First-principles data

Pt2TeSeS2 (Pmc21) by r2SCAN+D4 -> energy barrier for interlayer sliding 2.96 meV/Å²
zirconium telluride (ZrTe3) (P21/m) by r2SCAN+rVV10 -> energy barrier for interlayer sliding 2.27 meV/Å², sliding barrier ΔE_slide (larger value if there are two inequivalent gaps) 2.27 meV/Å²